{"formula": "Cd8Zn2S2Te5Se3", "sg": "C2", "xc": "PET-MAD-S 1.6 (machine-learned potential)", "Hill-averaged shear modulus G_H [GPa]": 16.40, "VRH Young's modulus [GPa]": 43.95, "maximum zone-centre vibrational frequency of the computational cell [cm⁻¹]": 258.4, "excess enthalpy over a mechanical mixture of Imm2 Cd4ZnSTe4 and Imm2 Cd4ZnSSe4 [meV/atom]": 5.398, "Poisson's ratio from the Hill-averaged bulk and shear moduli": 0.340, "longitudinal sound velocity v_l (polycrystalline) [km s⁻¹]": 3.513}
{"formula": "Hf2TaAu", "sg": "P4/mmm, #123", "xc": "PET-MAD-S 1.6 (machine-learned potential)", "remark": "doubtful: it relaxed to a cell whose proportions differ from the given one's by over 8%", "Hill-averaged shear modulus G_H [GPa]": 31.73, "VRH Young's modulus [GPa]": 88.21, "single-crystal elastic constant C11 [GPa]": 148.6, "single-crystal elastic constant C12 [GPa]": 146.6, "single-crystal elastic constant C13 [GPa]": 112.1, "single-crystal elastic constant C33 [GPa]": 166.0}
{"formula": "TiRu4Ge3", "sg": "I4/mmm", "xc": "MACE-MPA-0 (machine-learned potential)", "Hill-averaged shear modulus G_H [GPa]": 106.5, "VRH Young's modulus [GPa]": 281.8, "single-crystal elastic constant C11 [GPa]": 400.6, "single-crystal elastic constant C12 [GPa]": 210.3, "single-crystal elastic constant C13 [GPa]": 181.6, "single-crystal elastic constant C33 [GPa]": 445.3}
{"formula": "FeCo3Pd2", "sg": "P3m1, #156", "xc": "PET-OMat-S (machine-learned potential)", "Hill-averaged shear modulus G_H [GPa]": 59.91, "VRH Young's modulus [GPa]": 158.6, "single-crystal elastic constant C11 [GPa]": 237.8, "single-crystal elastic constant C12 [GPa]": 111.4, "single-crystal elastic constant C13 [GPa]": 91.66, "single-crystal elastic constant C33 [GPa]": 281.5}
{"formula": "YScNb2O8", "sg": "P2", "xc": "MACE-MPA-0 (machine-learned potential)", "Hill-averaged shear modulus G_H [GPa]": 32.87, "VRH Young's modulus [GPa]": 90.48, "maximum zone-centre vibrational frequency of the computational cell [cm⁻¹]": 770.7, "Poisson's ratio from the Hill-averaged bulk and shear moduli": 0.376, "longitudinal sound velocity v_l (polycrystalline) [km s⁻¹]": 5.818, "v_t (polycrystal) [km s⁻¹]": 2.591}
{"formula": "Pb2Ti3O8", "sg": "C2/m", "xc": "MACE-MPA-0 (machine-learned potential)", "Hill-averaged shear modulus G_H [GPa]": 36.68, "VRH Young's modulus [GPa]": 97.74, "Poisson's ratio from the Hill-averaged bulk and shear moduli": 0.332, "longitudinal sound velocity v_l (polycrystalline) [km s⁻¹]": 4.850, "v_t (polycrystal) [km s⁻¹]": 2.431, "Debye temperature from elastic constants [K]": 335.9}
{"formula": "Zr3Au2Zn4", "sg": "C2/m, #12", "xc": "PET-OMat-S (machine-learned potential)", "Hill-averaged shear modulus G_H [GPa]": 52.50, "VRH Young's modulus [GPa]": 135.8, "Poisson's ratio from the Hill-averaged bulk and shear moduli": 0.293, "longitudinal sound velocity v_l (polycrystalline) [km s⁻¹]": 4.301, "v_t (polycrystal) [km s⁻¹]": 2.326, "Debye temperature from elastic constants [K]": 296.7}
{"formula": "In5Ga2As7", "sg": "R3m, #160", "xc": "PET-OMat-S (machine-learned potential)", "Hill-averaged shear modulus G_H [GPa]": 27.25, "VRH Young's modulus [GPa]": 69.43, "single-crystal elastic constant C11 [GPa]": 91.68, "single-crystal elastic constant C12 [GPa]": 32.95, "single-crystal elastic constant C13 [GPa]": 27.62, "single-crystal elastic constant C33 [GPa]": 100.8}
{"formula": "HfSc5Au8", "sg": "Cmmm, #65", "xc": "PET-OMAD-S (machine-learned potential)", "Hill-averaged shear modulus G_H [GPa]": 46.09, "VRH Young's modulus [GPa]": 120.9, "maximum zone-centre vibrational frequency of the computational cell [cm⁻¹]": 224.3, "excess enthalpy over a mechanical mixture of I4/mmm Sc3Au4 and I4/mmm Hf3Au4 [meV/atom]": 17.42, "Poisson's ratio from the Hill-averaged bulk and shear moduli": 0.312, "longitudinal sound velocity v_l (polycrystalline) [km s⁻¹]": 3.667}
{"formula": "MgGaAlSe2S2", "sg": "C2", "xc": "GGA-PBEsol", "Hill-averaged shear modulus G_H [GPa]": 20.56, "VRH Young's modulus [GPa]": 52.45, "maximum zone-centre vibrational frequency of the computational cell [cm⁻¹]": 433.8, "Poisson's ratio from the Hill-averaged bulk and shear moduli": 0.275, "longitudinal sound velocity v_l (polycrystalline) [km s⁻¹]": 4.353, "v_t (polycrystal) [km s⁻¹]": 2.424}
{"formula": "Mg2InPN4", "sg": "Pmn2_1, #31", "xc": "r²SCAN", "Hill-averaged shear modulus G_H [GPa]": 85.13, "VRH Young's modulus [GPa]": 216.8, "Poisson's ratio from the Hill-averaged bulk and shear moduli": 0.273, "longitudinal sound velocity v_l (polycrystalline) [km s⁻¹]": 7.895, "v_t (polycrystal) [km s⁻¹]": 4.410, "Debye temperature from elastic constants [K]": 640.7}
{"formula": "FePtCu", "sg": "Imm2", "xc": "EAM (force field)", "Hill-averaged shear modulus G_H [GPa]": 42.73, "VRH Young's modulus [GPa]": 118.5, "Poisson's ratio from the Hill-averaged bulk and shear moduli": 0.387, "longitudinal sound velocity v_l (polycrystalline) [km s⁻¹]": 4.013, "v_t (polycrystal) [km s⁻¹]": 1.725, "Debye temperature from elastic constants [K]": 252.6}
{"formula": "Sc4AlAs3Se3", "sg": "Pmm2, #25", "xc": "r²SCAN", "Hill-averaged shear modulus G_H [GPa]": 9.05, "VRH Young's modulus [GPa]": 25.00, "excess enthalpy over a mechanical mixture of Pmm2 Al5As3Se3 and Pmm2 Sc5As3Se3 [meV/atom]": 5.281, "Poisson's ratio from the Hill-averaged bulk and shear moduli": 0.380, "longitudinal sound velocity v_l (polycrystalline) [km s⁻¹]": 3.644, "v_t (polycrystal) [km s⁻¹]": 1.601}
{"formula": "Sb4SeSTe4", "sg": "Pm, #6", "xc": "rev-vdW-DF2", "Hill-averaged shear modulus G_H [GPa]": 18.09, "VRH Young's modulus [GPa]": 44.94, "maximum zone-centre vibrational frequency of the computational cell [cm⁻¹]": 216.7, "excess enthalpy over a mechanical mixture of P2/m Sb2SeTe2 and P2/m Sb2STe2 [meV/atom]": -0.106, "Poisson's ratio from the Hill-averaged bulk and shear moduli": 0.242}
{"formula": "kesterite CuAgZnSnS4", "xc": "vdW-DF-cx", "Hill-averaged shear modulus G_H [GPa]": 18.61, "VRH Young's modulus [GPa]": 51.12, "excess enthalpy over a mechanical mixture of I-42m Cu2ZnSnS4 and I-42m Ag2ZnSnS4 [meV/atom]": 4.398, "Poisson's ratio from the Hill-averaged bulk and shear moduli": 0.373, "longitudinal sound velocity v_l (polycrystalline) [km s⁻¹]": 4.442, "v_t (polycrystal) [km s⁻¹]": 1.999}
{"formula": "Cd4HgS4Se", "sg": "Imm2, #44", "xc": "Stillinger-Weber (force field)", "Hill-averaged shear modulus G_H [GPa]": 35.50, "VRH Young's modulus [GPa]": 88.94, "Poisson's ratio from the Hill-averaged bulk and shear moduli": 0.253, "longitudinal sound velocity v_l (polycrystalline) [km s⁻¹]": 4.380, "v_t (polycrystal) [km s⁻¹]": 2.519, "Debye temperature from elastic constants [K]": 283.2}
{"formula": "Mn5Te6", "sg": "R-3", "xc": "PET-OMat-S (machine-learned potential)", "Hill-averaged shear modulus G_H [GPa]": 23.04, "VRH Young's modulus [GPa]": 57.64, "single-crystal elastic constant C11 [GPa]": 69.94, "single-crystal elastic constant C12 [GPa]": 26.35, "single-crystal elastic constant C13 [GPa]": 25.24, "single-crystal elastic constant C33 [GPa]": 55.64}
{"formula": "Ba2SrFe2SnO9", "sg": "P-3m1, #164", "xc": "MACE-MPA-0 (machine-learned potential)", "Hill-averaged shear modulus G_H [GPa]": 67.21, "VRH Young's modulus [GPa]": 170.3, "single-crystal elastic constant C11 [GPa]": 216.3, "single-crystal elastic constant C12 [GPa]": 78.66, "single-crystal elastic constant C13 [GPa]": 71.35, "single-crystal elastic constant C33 [GPa]": 219.5}
{"formula": "In4AlP3Sb2", "sg": "I-4m2, #119", "xc": "PET-OMat-S (machine-learned potential)", "Hill-averaged shear modulus G_H [GPa]": 26.21, "VRH Young's modulus [GPa]": 66.99, "single-crystal elastic constant C11 [GPa]": 90.59, "single-crystal elastic constant C12 [GPa]": 22.11, "single-crystal elastic constant C13 [GPa]": 38.90, "single-crystal elastic constant C33 [GPa]": 72.22}
{"formula": "Ag7Al3", "sg": "P-1, #2", "xc": "EAM (force field)", "Hill-averaged shear modulus G_H [GPa]": 30.83, "VRH Young's modulus [GPa]": 83.82, "Poisson's ratio from the Hill-averaged bulk and shear moduli": 0.359, "longitudinal sound velocity v_l (polycrystalline) [km s⁻¹]": 4.125, "v_t (polycrystal) [km s⁻¹]": 1.932, "Debye temperature from elastic constants [K]": 252.8}
{"formula": "CoAg2Al2", "sg": "R3m, #160", "xc": "MACE-MPA-0 (machine-learned potential)", "Hill-averaged shear modulus G_H [GPa]": 33.16, "VRH Young's modulus [GPa]": 88.92, "single-crystal elastic constant C11 [GPa]": 144.4, "single-crystal elastic constant C12 [GPa]": 79.50, "single-crystal elastic constant C13 [GPa]": 57.59, "single-crystal elastic constant C33 [GPa]": 160.0}
{"formula": "CaLaIrCu", "sg": "Amm2", "xc": "PET-OMat-S (machine-learned potential)", "Hill-averaged shear modulus G_H [GPa]": 26.11, "VRH Young's modulus [GPa]": 68.37, "Poisson's ratio from the Hill-averaged bulk and shear moduli": 0.309, "longitudinal sound velocity v_l (polycrystalline) [km s⁻¹]": 3.530, "v_t (polycrystal) [km s⁻¹]": 1.855, "Debye temperature from elastic constants [K]": 214.8}
{"formula": "CrMoCN", "sg": "P3m1, #156", "xc": "PET-OMat-S (machine-learned potential)", "Hill-averaged shear modulus G_H [GPa]": 195.7, "VRH Young's modulus [GPa]": 482.8, "single-crystal elastic constant C11 [GPa]": 471.2, "single-crystal elastic constant C12 [GPa]": 132.6, "single-crystal elastic constant C13 [GPa]": 226.5, "single-crystal elastic constant C33 [GPa]": 697.8}
{"formula": "Cu3Au-type ZnPt3", "xc": "r²SCAN", "remark": "doubtful", "Hill-averaged shear modulus G_H [GPa]": 76.56, "VRH Young's modulus [GPa]": 207.2, "Poisson's ratio from the Hill-averaged bulk and shear moduli": 0.353, "longitudinal sound velocity v_l (polycrystalline) [km s⁻¹]": 4.299, "v_t (polycrystal) [km s⁻¹]": 2.046, "Debye temperature from elastic constants [K]": 279.3}
{"formula": "In2FeCo9N3", "sg": "P-3m1, #164", "xc": "MACE-MPA-0 (machine-learned potential)", "Hill-averaged shear modulus G_H [GPa]": 85.06, "VRH Young's modulus [GPa]": 223.7, "maximum zone-centre vibrational frequency of the computational cell [cm⁻¹]": 422.8, "excess enthalpy over a mechanical mixture of Pm-3m FeCo3N and Pm-3m InCo3N [meV/atom]": 13.26, "Poisson's ratio from the Hill-averaged bulk and shear moduli": 0.315, "longitudinal sound velocity v_l (polycrystalline) [km s⁻¹]": 6.031}
{"formula": "ZrMn6AlSn5", "sg": "P-6m2", "xc": "r²SCAN", "remark": "doubtful", "Hill-averaged shear modulus G_H [GPa]": 52.40, "VRH Young's modulus [GPa]": 126.6, "single-crystal elastic constant C11 [GPa]": 127.5, "single-crystal elastic constant C12 [GPa]": 34.65, "single-crystal elastic constant C13 [GPa]": 39.70, "single-crystal elastic constant C33 [GPa]": 176.3}
{"formula": "Ba2SrAu3O6", "sg": "C2/m", "xc": "MACE-MPA-0 (machine-learned potential)", "Hill-averaged shear modulus G_H [GPa]": 14.76, "VRH Young's modulus [GPa]": 39.84, "maximum zone-centre vibrational frequency of the computational cell [cm⁻¹]": 613.1, "excess enthalpy over a mechanical mixture of R-3m BaAuO2 and R-3m SrAuO2 [meV/atom]": 1.174, "Poisson's ratio from the Hill-averaged bulk and shear moduli": 0.350, "longitudinal sound velocity v_l (polycrystalline) [km s⁻¹]": 3.155}
{"formula": "Y3Sc5C2N2S4", "sg": "Cm, #8", "xc": "PET-OMat-S (machine-learned potential)", "Hill-averaged shear modulus G_H [GPa]": 82.29, "VRH Young's modulus [GPa]": 200.7, "maximum zone-centre vibrational frequency of the computational cell [cm⁻¹]": 540.7, "excess enthalpy over a mechanical mixture of P2/m Y4CNS2 and P2/m Sc4CNS2 [meV/atom]": 31.74, "Poisson's ratio from the Hill-averaged bulk and shear moduli": 0.219, "longitudinal sound velocity v_l (polycrystalline) [km s⁻¹]": 7.298}
{"formula": "Ge2CSn3Si2", "sg": "Cm", "xc": "PET-MAD-S 1.6 (machine-learned potential)", "Hill-averaged shear modulus G_H [GPa]": 44.26, "VRH Young's modulus [GPa]": 111.3, "maximum zone-centre vibrational frequency of the computational cell [cm⁻¹]": 667.4, "excess enthalpy over a mechanical mixture of Cm Ge3Sn3Si2 and Cm C3Sn3Si2 [meV/atom]": 47.24, "Poisson's ratio from the Hill-averaged bulk and shear moduli": 0.257, "H_V (empirical estimate) [GPa]": 6.683}
{"formula": "LiNbIrAl", "sg": "F-43m, #216", "xc": "MACE-MPA-0+D3(BJ) (machine-learned potential)", "Hill-averaged shear modulus G_H [GPa]": 103.4, "VRH Young's modulus [GPa]": 263.4, "single-crystal elastic constant C11 [GPa]": 279.2, "single-crystal elastic constant C12 [GPa]": 151.5, "single-crystal elastic constant C44 [GPa]": 142.8, "Poisson's ratio from the Hill-averaged bulk and shear moduli": 0.274}
{"formula": "Co2NiAl5", "sg": "R-3m, #166", "xc": "MACE-MPA-0 (machine-learned potential)", "Hill-averaged shear modulus G_H [GPa]": 47.61, "VRH Young's modulus [GPa]": 126.7, "single-crystal elastic constant C11 [GPa]": 207.0, "single-crystal elastic constant C12 [GPa]": 111.2, "single-crystal elastic constant C13 [GPa]": 74.98, "single-crystal elastic constant C33 [GPa]": 194.4}
{"formula": "KV2Br5Cl", "sg": "Cm", "xc": "SevenNet-0 (machine-learned potential)", "Hill-averaged shear modulus G_H [GPa]": 5.34, "VRH Young's modulus [GPa]": 14.31, "maximum zone-centre vibrational frequency of the computational cell [cm⁻¹]": 245.0, "excess enthalpy over a mechanical mixture of P-31m KV2Cl6 and P-31m KV2Br6 [meV/atom]": 0.485, "Poisson's ratio from the Hill-averaged bulk and shear moduli": 0.341, "longitudinal sound velocity v_l (polycrystalline) [km s⁻¹]": 2.569}